Computed values

PBEsol on HSE06 geometries run on B1 magnesium monoxide, vanadium-on-magnesium substitution, charge +1, spin 1, about D4h symmetry, nucleus: Mg with 6 O at 2.08 to 2.13 Å, 3.0 Å from the atom with the most spin, mean of 8 alike finished: quadrupole coupling eQVzz/h of ²⁵Mg = 0.84 MHz, net spin on the atom (in its Voronoi cell) = 0.003 electrons